First-principles data

single-layer gallium(II) sulfide in contact with yttrium(0001) was studied in r2SCAN+rVV10 with HSE06 band edges (remark: the sheet didn't stay whole; this method failed a lab check: a barrier's change between two contacts, against spectra), where its barrier height ΦBn equals 1.814 eV and its barrier height ΦBp equals 1.461 eV.

Re on CdS(000-1) was studied in r2SCAN with HSE06 band edges (remark: this method failed a lab check: a barrier's change between two contacts on one III–V crystal; this method failed a lab check: a barrier's change between two nitrides or other such compounds on Si or Ge), where its barrier height ΦBn equals 1.01 eV and its barrier height ΦBp equals 1.16 eV.

Within r2SCAN+rVV10, C2/m tantalum diantimonide (001) on top of 6H silicon carbide (0001)B is found to have a minimum interfacial distance of 2.14 angstrom and an interfacial dipole shift of -1.84 eV.

Within DFT-r2SCAN, the RhSb–AlGaN2(0001) interface is found to have an energy per unit interface area of 2.13 J m-2.

P-6m2 tungsten carbide (11-20) on top of P4_2/mmc platinum(II) sulfide (101) was studied in r2SCAN+rVV10, where its minimum interfacial distance equals 1.78 angstrom and its interfacial dipole shift equals -0.40 eV.

yttrium disilicate (111) (thortveitite type) covered by tin(100) was studied in r2SCAN+rVV10 (remark: this method failed a lab check: a work of adhesion's change between two substrates), where its ideal work of separation equals 0.50 J m-2, its adhesion energy Wad (capped at twice the metal's surface energy) equals 0.50 J m-2 and its wetting angle equals 100 deg.

P6_3/mmc copper scandium oxide (10-10) on top of I4/mmm OsAl2(001) was studied in r2SCAN+rVV10, where its ideal work of separation equals 2.03 J m-2, its minimum interfacial distance equals 1.80 angstrom and its interfacial dipole shift equals 0.56 eV.

Within DFT-r2SCAN, the PdBi2–3C-SiC(001) interface is found to have an energy per unit interface area of 1.33 J m-2.

Within r2SCAN+rVV10 with dielectric-dependent hybrid r2SCAN band edges, a film of F-43m gallium antimonide (110) on I-42d silver aluminum telluride (110) (remark: not checked against measurements) is found to have a VBO (GaSb − AgAlTe2) of 0.96 eV and a CBO (GaSb − AgAlTe2) of -0.76 eV.

Within r2SCAN+rVV10 with HSE06 band edges, R-3 SbI3(0001) on Fd-3m C(111) is found to have a VBO (SbI3 − C) of 0.60 eV and a CBO (SbI3 − C) of -2.52 eV.

Cmcm scandium digermanide (010) on top of Pnma Ba3GeO(010) was studied in r2SCAN+rVV10 (remark: this method failed a lab check: work of separation), where its ideal work of separation equals 1.26 J m-2.

YLF(112) (scheelite type) covered by cadmium(0001) was studied in r2SCAN+rVV10 (remark: this method failed a lab check: a work of adhesion's change between two substrates), where its ideal work of separation equals 0.31 J m-2, its adhesion energy Wad (capped at twice the metal's surface energy) equals 0.31 J m-2 and its wetting angle equals 109 deg.

Within r2SCAN+rVV10, P6_3/mmc magnesium(0001) on top of Fd-3m LaPt2(111) is found to have a minimum interfacial distance of 2.71 angstrom and a contact potential difference (CPD) of -0.02 eV.

a film of P6_3mc zinc oxide (11-20) on Pnma beryllium aluminate (101) was studied in r2SCAN+rVV10 with HSE06 band edges, where its VBO (ZnO − BeAl2O4) equals 1.50 eV and its CBO (ZnO − BeAl2O4) equals -4.38 eV.

Within a dielectric-dependent hybrid with spin–orbit coupling, LaScO3/YGa0.25Lu0.75O3 on YGa0.25Lu0.75O3(001) is found to have a VBO (LaScO3 − YGa0.25Lu0.75O3) of -0.350 eV, a calculated band gap of LaScO3 of 6.194 eV and a calculated band gap of YGa0.25Lu0.75O3 of 5.910 eV.

Within r2SCAN with HSE06 band edges, PdIn on 4H-SiC(0001) (remark: this method failed its lab check) is found to have a barrier height ΦBn of 1.34 eV and a barrier height ΦBp of 1.80 eV.